We ran DFT-r2SCAN on substitutional W on the Mg site in MgZnO<sub>2</sub> (Pmc2<sub>1</sub>) (atomically ordered alloy) (remark: the spin is unsure) and found that its unpaired electrons (charge +4) is 0.0, its unpaired electrons (charge +3) is 1, its unpaired electrons (charge +2) is 2, its unpaired electrons (charge +1) is 3, its local moment on the W atom (charge +3, in its PAW sphere) is 0.80 μB and its local moment on the W atom (charge +2, in its PAW sphere) is 1.67 μB.
We ran DFT-r2SCAN on substitutional Ni on the Ti site in anatase titanium(IV) oxide (I4<sub>1</sub>/amd) and found that its unpaired electrons (charge +4) is 4.
When Na on Mo's site in 2H-MoTe2 (P63/mmc) is calculated with r²SCAN+rVV10 (remark: the spin is unsure), the unpaired electrons (charge +1) is 0.0, the unpaired electrons (charge -2) is 3 and the local moment on the Na atom (charge -2, in its PAW sphere) is 0.00 μB.
We ran DFT-r2SCAN on substitutional Be on the Li site in ferroelectric lithium metatantalate and found that its unpaired electrons (charge +1) is 0.0 and its unpaired electrons (charge 0) is 1.
When P in an interstitial position in MgZn<sub>7</sub>Se<sub>8</sub> (F-43m) (atomically ordered alloy) is calculated with DFT-r2SCAN (remark: the spin is unsure; a lower state may be missing; the guest may have taken a host atom's site), the unpaired electrons (charge +3) is 0.0.
We ran DFT-r2SCAN on substitutional P on the Al site in YAl<sub>3</sub>N<sub>4</sub> (Cm) (atomically ordered alloy, substitution at the 2a Wyckoff site, 4 neighbouring N atoms, average site–N distance 1.96 Å) (remark: a lower state may be missing) and found that its unpaired electrons (charge -3) is 1.
When substitutional K on the Al site in Al<sub>2</sub>SbAs (P-4m2) (atomically ordered alloy) is calculated with r²SCAN+rVV10 (remark: the spin is unsure), the unpaired electrons (charge +1) is 1, the unpaired electrons (charge 0) is 2, the unpaired electrons (charge -1) is 1, the unpaired electrons (charge -2) is 0.0, the local moment on the K atom (charge +1, in its PAW sphere) is 0.04 μB and the local moment on the K atom (charge 0, in its PAW sphere) is 0.02 μB.
We ran DFT-r2SCAN on Si in an interstitial position in InAlP<sub>2</sub> (P-4m2) (remark: the spin is unsure; a lower state may be missing) and found that its unpaired electrons (charge +3) is 1, its unpaired electrons (charge +2) is 0.0, its unpaired electrons (charge 0) is 0.0, its unpaired electrons (charge -1) is 1, its unpaired electrons (charge -2) is 0.0 and its local moment on the Si atom (charge +3, in its PAW sphere) is 0.14 μB.
When Sn on Te's site in rhombohedral Bi2Te3 (R-3m) (on the 6c site with 3 Bi + 2 Te neighbours at a mean 3.36 Å) is calculated with r²SCAN+rVV10 (remark: a lower state may be missing), the unpaired electrons (charge -2) is 0.0.
We ran DFT-r2SCAN on substitutional Ir on the Ta site in Aurivillius-phase strontium bismuth tantalum oxide (Cmc2<sub>1</sub>) (remark: the spin is unsure) and found that its unpaired electrons (charge +4) is 0.0, its unpaired electrons (charge +3) is 1, its unpaired electrons (charge +2) is 2, its unpaired electrons (charge +1) is 3, its unpaired electrons (charge 0) is 2 and its unpaired electrons (charge -1) is 1.
We ran r²SCAN+rVV10 on interstitial Mn in rhombohedral Sb2Te3 (R-3m) (remark: a lower state may be missing) and found that its unpaired electrons (charge +2) is 5 and its local moment on the Mn atom (charge +2, in its PAW sphere) is 4.28 μB.
We ran r²SCAN+rVV10 on interstitial Si in MgZnSe2 (P-4m2) (an ordered alloy) (remark: the spin is unsure; a lower state may be missing; the guest may have taken a host atom's site) and found that its unpaired electrons (charge +4) is 0.0.
We ran DFT-r2SCAN on substitutional Pd on the Sc site in ScAl<sub>7</sub>N<sub>8</sub> (Cm) (atomically ordered alloy) (remark: the spin is unsure) and found that its unpaired electrons (charge +3) is 0.0, its unpaired electrons (charge +2) is 1, its unpaired electrons (charge +1) is 2, its unpaired electrons (charge 0) is 3, its unpaired electrons (charge -1) is 2 and its unpaired electrons (charge -2) is 1.
We ran DFT-r2SCAN on As in an interstitial position in GaAl<sub>3</sub>P<sub>4</sub> (P-43m) (atomically ordered alloy) (remark: the spin is unsure; a lower state may be missing) and found that its unpaired electrons (charge +1) is 0.0 and its unpaired electrons (charge -1) is 0.0.
We ran DFT-r2SCAN on substitutional Pt on the In site in InAl<sub>3</sub>P<sub>4</sub> (P-43m) (atomically ordered alloy) (remark: the spin is unsure) and found that its unpaired electrons (charge +2) is 1, its unpaired electrons (charge -2) is 1, its local moment on the Pt atom (charge +2, in its PAW sphere) is 0.25 μB and its local moment on the Pt atom (charge -2, in its PAW sphere) is 0.35 μB.
When substitutional Fe on the Zr site in tetragonal zirconium(IV) oxide is calculated with DFT-r2SCAN, the unpaired electrons (charge +1) is 3, the unpaired electrons (charge 0) is 4, the unpaired electrons (charge -1) is 5, the unpaired electrons (charge -2) is 4, the local moment on the Fe atom (charge +1, in its PAW sphere) is 2.62 μB and the local moment on the Fe atom (charge 0, in its PAW sphere) is 3.40 μB.
When Pt in an interstitial position in cubic scandium sesquioxide is calculated with DFT-r2SCAN (remark: the spin is unsure; a lower state may be missing; the guest may have taken a host atom's site), the unpaired electrons (charge -2) is 0.0.
When substitutional Ba on the Mo site in 3R-moly disulfide is calculated with r²SCAN+rVV10 (remark: the spin is unsure), the unpaired electrons (charge 0) is 2.
We ran DFT-r2SCAN on Mo on Ga's site in luzonite Ga3AlAs4 (P-43m) (an ordered alloy) (remark: the spin is unsure) and found that its unpaired electrons (charge +1) is 2, its unpaired electrons (charge -1) is 0.0 and its local moment on the Mo atom (charge +1, in its PAW sphere) is 1.72 μB.
We ran DFT-r2SCAN on substitutional Ag on the Nb site in ferroelectric lithium metaniobate (R3c) (remark: the spin is unsure) and found that its unpaired electrons (charge +6) is 2, its unpaired electrons (charge +4) is 2, its unpaired electrons (charge +3) is 1, its unpaired electrons (charge 0) is 0.0, its unpaired electrons (charge -1) is 1 and its unpaired electrons (charge -3) is 1.
When Pt in an interstitial position in rutile magnesium difluoride is calculated with DFT-r2SCAN (remark: the spin is unsure; a lower state may be missing), the unpaired electrons (charge +4) is 0.0, the unpaired electrons (charge +3) is 1, the unpaired electrons (charge +2) is 0.0, the unpaired electrons (charge +1) is 1, the unpaired electrons (charge 0) is 0.0 and the unpaired electrons (charge -2) is 0.0.
We ran DFT-r2SCAN on P on Be's site in wurtzite BeO (P63mc) and found that its unpaired electrons (charge -5) is 0.0.
We ran DFT-r2SCAN on substitutional Ni on the Zn site in zinc-blende ZnS and found that its unpaired electrons (charge +1) is 3, its unpaired electrons (charge 0) is 2, its unpaired electrons (charge -1) is 1, its local moment on the Ni atom (charge +1, in its PAW sphere) is 1.54 μB, its local moment on the Ni atom (charge 0, in its PAW sphere) is 1.46 μB and its local moment on the Ni atom (charge -1, in its PAW sphere) is 0.89 μB.